Simulation summary

bare Cu(111), Si atom (bonded to 3 N and C) of intact adsorbed SiMe(NMe2)3, coverage 1.14 per nm²
functional: r2SCAN+rVV10
smallest bond length d(Si–N): 1.73 Å
longest Si–N bond length: 1.78 Å
silicon–carbon bond length: 1.85 Å
z coordinate relative to the highest non-hydrogen atom of the slab without adsorbate: 3.3 Å

pristine (0001) facet of β-phase Si3N4, surface Si atom (bonded to 3 N, and to N of the adsorbate; 0.2 Å below the adsorbate-free surface's top heavy atom; one of 2 alike) beside reacted SiH(NMe2)3 (split into C6H18N3Si (on N and Si) and H (on N)), coverage 0.67 × 10¹⁴ cm⁻²
functional: r2SCAN+rVV10
remark: the surface is metastable, as it has a lower form; other products may be lower
smallest bond length d(Si–N): 1.71 Å
longest Si–N bond length: 1.78 Å
surface–adsorbate Si–N bond length: 1.80 Å